Task: estimate the r2SCAN+rVV10 result for O4 Pt1 Sn1 (Pnma).
Answer: volumetric mass density 8.93 g/cm3, E_hull (compound itself excluded from the hull) 39 meV atom⁻¹ and energy of cohesion 4.77 eV per atom

Q: What does DFT (LDA) give for F2 N8 Y6 Zr3 (R-3m)?
A: The volumetric mass density is 6.46 g/cm3, the E_hull (compound itself excluded from the hull) is 18 meV atom⁻¹ and the total density of states (TDOS) at EF is 0.21 per eV per atom.

Task: estimate the DFT-r2SCAN result for ZrMnNi4 (F-43m).
Answer: volumetric mass density 8.24 g/cm3, E_hull (compound itself excluded from the hull) -4 meV atom⁻¹, energy of cohesion 4.98 eV per atom and total density of states (TDOS) at EF 0.62 per eV per atom

Q: What does r2SCAN+rVV10 give for Ga1 In3 N4 (I-42m)?
A: The volumetric mass density is 6.82 g/cm3, the E_hull (compound itself excluded from the hull) is 32 meV atom⁻¹ and the energy of cohesion is 4.03 eV per atom.

Q: What does r2SCAN+rVV10 give for Ag5 Bi1 Cs12 Cu1 Ta5 Te24 (F222)?
A: The volumetric mass density is 5.52 g/cm3, the E_hull (compound itself excluded from the hull) is 25 meV atom⁻¹ and the energy of cohesion is 3.53 eV per atom.

Q: What does rev-vdW-DF2 give for Cu2 Li1 P1 (P63/mmc)?
A: The volumetric mass density is 5.32 g/cm3, the E_hull (compound itself excluded from the hull) is 119 meV atom⁻¹ and the total density of states (TDOS) at EF is 0.04 per eV per atom.

Task: estimate the r2SCAN+rVV10 result for Ag1 La1 Te2 (P-421m).
Answer: volumetric mass density 6.28 g/cm3, E_hull (compound itself excluded from the hull) 83 meV atom⁻¹ and energy of cohesion 4.23 eV per atom

Task: estimate the DFT-PBEsol result for Al2 Mg1 Ru2 (I4/mmm).
Answer: volumetric mass density 6.50 g/cm3, E_hull (compound itself excluded from the hull) 130 meV atom⁻¹ and total density of states (TDOS) at EF 0.54 per eV per atom